| formula | space group | system | functional | remark | ΔEB(Ca 2p) relative to Ca_Zr (q = -2) [eV] |
|---|---|---|---|---|---|
| monoclinic ZrO2 | P21/c | Ca on Zr's site next to Ta on Zr's site, charge -1, atom: Ca with 7 O at 2.22 to 2.40 Å, part of the defect | PBEsol ΔSCF on r²SCAN geometries | such values missed their lab check, which had only other elements | 0.26 |